DFT results

## ordered PtGe0.5Si0.5, (100) film, ~7 Å slab cut parallel to {110} of the tetragonal parent structure, with Ta occupying the outermost Ge sites
PW91 results
electronic density of states near the Fermi level (within about 0.2 eV): 0.427 states/eV per atom

## MgSnAs2 in R3m
BLYP results
remark: doubtful
electronic density of states near the Fermi level (within about 0.2 eV): 0.077 states/eV per atom

## KNi2Se2 in I4/mmm
LDA results
electronic density of states near the Fermi level (within about 0.2 eV): 1.063 states/eV per atom

## ordered NbAs0.5P0.5 in Imm2, (100) face, film 8.4 angstroms in thickness
LDA results
electronic density of states near the Fermi level (within about 0.2 eV): 0.695 states/eV per atom

## HfSeTe in P3m1, sheet, layer count 5
LDA results
electronic density of states near the Fermi level (within about 0.2 eV): 0.235 states/eV per atom

## B1 LaTe, (001) face, film 16.2 angstroms in thickness
LDA results
electronic density of states near the Fermi level (within about 0.2 eV): 0.683 states/eV per atom

## Al3Ni in Pm-3m, (111) face, film 11.1 angstroms in thickness
PBE results
electronic density of states near the Fermi level (within about 0.2 eV): 0.389 states/eV per atom

## Au in Fm-3m
PBEsol results
electronic density of states near the Fermi level (within about 0.2 eV): 0.292 states/eV per atom
average Fermi velocity: 13.22 10⁵ m/s

## HfTi2N3 in I4/mmm
PBE results
electronic density of states near the Fermi level (within about 0.2 eV): 0.373 states/eV per atom
isotropic shear modulus μ (Hill approximation): 168.8 GPa
Hill-averaged Young's modulus: 416.9 GPa
elastic stiffness coefficient c11: 503.9 GPa
elastic stiffness coefficient c12: 196.2 GPa
elastic stiffness coefficient c13: 112.8 GPa

## orthorhombic NiGe in Pnma, (001) surface, 8.8 Å film
PBE results
electronic density of states near the Fermi level (within about 0.2 eV): 0.504 states/eV per atom

## ZrTiSi2 in Pmn21, (010) surface, 6.8 Å film
PBEsol results
electronic density of states near the Fermi level (within about 0.2 eV): 0.585 states/eV per atom

## HfWN2 in P-6m2, (11-20) face, film 5.9 angstroms in thickness
PBE results
electronic density of states near the Fermi level (within about 0.2 eV): 0.691 states/eV per atom

## MnPtAs in F-43m, (110) face, film 6.3 angstroms in thickness
PBEsol results
electronic density of states near the Fermi level (within about 0.2 eV): 0.400 states/eV per atom
spin polarisation in the vicinity of the Fermi level: 38.08 %
highest spin moment of any atom: 3.786 Bohr magnetons

## TiTaGeSi3 in C2, (100) face, film 4.2 angstroms in thickness
PBEsol results
electronic density of states near the Fermi level (within about 0.2 eV): 0.467 states/eV per atom

## Zr3TaTe8 in P2/m, sheet, 2 layers
PBE+D3(BJ) results
remark: doubtful
electronic density of states near the Fermi level (within about 0.2 eV): 0.479 states/eV per atom

## HfNbO4 in I-4m2, (100) face, film 6.0 angstroms in thickness
PBEsol results
electronic density of states near the Fermi level (within about 0.2 eV): 0.477 states/eV per atom

## SrPd2As2 in P4/nmm
optB86b-vdW results
electronic density of states near the Fermi level (within about 0.2 eV): 0.530 states/eV per atom

## Ge in P63/mmc, (0001) surface, 5.0 Å film
LDA (VWN) results
electronic density of states near the Fermi level (within about 0.2 eV): 0.321 states/eV per atom

## VSe2 in P-3m1, sheet, layer count 2
LDA results
electronic density of states near the Fermi level (within about 0.2 eV): 0.773 states/eV per atom
highest spin moment of any atom: 0.000 Bohr magnetons

## CoNiGeSi in P2_1, (001) face, film 4.6 angstroms in thickness
LDA results
electronic density of states near the Fermi level (within about 0.2 eV): 0.756 states/eV per atom

## HfN in P6_3/mmc, (10-10) face, film 10.8 angstroms in thickness
BLYP results
electronic density of states near the Fermi level (within about 0.2 eV): 0.374 states/eV per atom

## WMoSi4 in C2/m, (100) surface, 11.8 Å film
PBE results
electronic density of states near the Fermi level (within about 0.2 eV): 0.433 states/eV per atom

## W2Mo in I4/mmm, (001) surface, 18.9 Å film
LDA results
electronic density of states near the Fermi level (within about 0.2 eV): 0.804 states/eV per atom

## Pd in Fm-3m, (111) surface, 13.4 Å film
PBE results
electronic density of states near the Fermi level (within about 0.2 eV): 2.218 states/eV per atom